First-principles data

vdW-DF-cx gives Sc$_{3}$Ir$_{2}$In$_{3}$ [P$\bar{6}$2m] (remark: doubtful: it includes the strain energy of another functional's geometry) an energy of formation of -0.69 eV per atom.
PBEsol gives MgZnGa$_{4}$O$_{8}$ [R3m] an energy of formation of -2.02 eV per atom.
r2SCAN+rVV10 gives Mo$_{2}$RuCu [Fm$\bar{3}$m] an energy of formation of 0.46 eV per atom.
r2SCAN predicts that CsInSe2 [C2/c] has an energy of formation of -1.12 eV per atom.
r2SCAN+rVV10 predicts that LaAuGe$_{2}$ [R$\bar{3}$m] has an energy of formation of -0.61 eV per atom.
r2SCAN predicts that CaGeC [P4/nmm] has an energy of formation of 0.07 eV per atom.
r2SCAN gives Sc$_{3}$As$_{2}$S [P$\bar{3}$m1] an energy of formation of -1.82 eV per atom.
r2SCAN+SOC gives Ga$_{3}$In$_{2}$Bi$_{5}$ [I$\bar{4}$m2] an energy of formation of -0.02 eV per atom.
HSE06 gives CuCd$_{2}$InS$_{4}$ [I$\bar{4}$2m] an energy of formation of -0.71 eV per atom.
PET-OMAD-S (machine-learned potential) gives RuIr$_{3}$ [I4/mmm] an energy of formation of -0.02 eV per atom.
r2SCAN predicts that LaScNi$_{2}$Al$_{4}$ [Amm2] has an energy of formation of -0.59 eV per atom.
RPA@r2SCAN predicts that CdGaAsSe [R3m] has an energy of formation of -0.55 eV per atom.
r2SCAN+rVV10 predicts that scandium nitride [P$\bar{6}$m2] has an energy of formation of -1.73 eV per atom. Experimentally, ScN (Fm-3m) has a formation enthalpy of -285 kJ/mol (298 K).
PET-MAD-S 1.6 (machine-learned potential) gives Li$_{2}$BaAsP [I4mm] an energy of formation of -1.04 eV per atom.
HSE06 predicts that Zr2Cu4ZnAl [P-3m1] has an energy of formation of -0.29 eV per atom.
mBEEF gives Cu4SiGeSe6 [Cm] (remark: doubtful: it includes the strain energy of another functional's geometry) an energy of formation of -0.26 eV per atom.